DFT results

PBEsol+U run on Li2MnCl4 (I-4, No. 82), spin spiral with a rotation angle of 120° finished: net magnetization = 0.0 μ_B/atom
mBEEF run on TiVCr2N4 (Pmm2), at 1.5 GPa (remark: doubtful) finished: electronic density of states near the Fermi level (within about 0.2 eV) = 0.260 states/eV per atom, near-EF spin polarization = -83.12 %, largest atomic spin magnetic moment = 2.597 μB
r²SCAN run on ZrPdSi (Pnma, No. 62) finished: cell volume per atom = 16 Å³/atom
r2SCAN+D3(BJ) run on TiVSn2S8 (P2/m, No. 10), +1% biaxial strain parallel to (001) finished: unit-cell parameter a = 5.768 Å, b = 7.090 Å, lattice parameter c = 6.206 Å, crystallographic density Dx = 3.878 g/cm3, mean nearest-neighbour distance = 2.444 Å, shortest bond length from S to its first coordination sphere = 2.411 Å
rVV10 run on C10H9BrClNO2 (P21, No. 4), under an applied pressure of 8 GPa (remark: doubtful: the cell isn't fully relaxed) finished: me* = 2.14 mₑ
PBEsol run on InN, [1-100]–[11-20] shear strain: +3.38% finished: strain energy Es = 2.938 meV atom⁻¹, shear stress component = 1.810 GPa
rev-vdW-DF2 run on WZrS2Se2 (P3m1, No. 156) finished: cell volume per atom = 21 Å³/atom
LDA run on TiIrGe (P-6m2, No. 187) finished: heat of formation = -0.8 eV atom⁻¹
PBEsol run on Cs2K2ZnBi2 (R-3m) finished: heat of formation = -0.4 eV atom⁻¹
r2SCAN+rVV10 run on MoTi2Se3Te3 (P3m1) finished: cell volume per atom = 24 Å³/atom
PBEsol run on Fe3RhPt2 (P3m1, No. 156) finished: calculated Eg = 0.0 eV
PBEsol run on BeOsSi (I4mm, No. 107) finished: me* = 0.52 mₑ